| crystal | case | theory | Zr Bader charge (mean of 2 atoms, 3.4 Å from defect centre) [e] | Zr Bader charge (mean of 3 atoms, 3.5 Å from defect centre) [e] | Bader effective charge of an individual Zr atom at a distance of 3.6 Å from the defect center [e] | Bader effective charge of an individual O atom at a distance of 3.6 Å from the defect center [e] | Bader effective charge of an individual Zr atom at a distance of 3.9 Å from the defect center [e] |
|---|---|---|---|---|---|---|---|
| m-ZrO2 | Zr-site In, in the q = -1 charge state | r²SCAN | 2.66 | 2.66 | 2.65 | -1.30 | 2.65 |